Calculated properties

Crystal & Space group & Functional & Bulk modulus [GPa] & measured \\
\hline
monoclinic Ta4Nb2AsPC4 & Cm & PET-OMAD-S (machine-learned potential) & 212 & - \\
monoclinic ZrHf3N4 & C2/m & MACE-MPA-0 (machine-learned potential) & 271 & - \\
trigonal PdAgCuIn & P3m1 & GGA-PBE & 97 & - \\
ZrVCoSi2 & I-4m2 & PET-OMat-S (machine-learned potential) & 159 & - \\
hexagonal WSiC2 & P6_3mc & GGA-PBEsol & 232 & - \\
tetragonal BaCa2PbO & P4/mmm & revPBE+D3(BJ) & 45 & - \\
cubic K2TaBiO6 & Fm-3m & WC & 131 & - \\
YInAl6O12 & P1 & MACE-MPA-0 (machine-learned potential) & 156 & - \\
cubic CdO & Fm-3m & GGA-PBEsol & 146 & bulk modulus = 140 GPa \\
monoclinic ScNbO4 & Pc & SevenNet-l3i5 (machine-learned potential) & 110 & - \\
orthorhombic Al3PAs2 & Imm2 & MACE-MPA-0 (machine-learned potential) & 89 & - \\
orthorhombic CdScInSe4 & P222 & LDA & 38 & - \\
tetragonal FePdPb4 & I422 & PET-OMat-S (machine-learned potential) & 42 & - \\
trigonal Pt3Ni5Ge2Si2 & P3m1 & MACE-MPA-0 (machine-learned potential) & 141 & - \\
hexagonal MoO3 & P6/mmm & GGA-PBEsol & 171 & - \\
trigonal BaSr2Zr3O9 & P-3m1 & rigid-ion Morse (force field) & 181 & - \\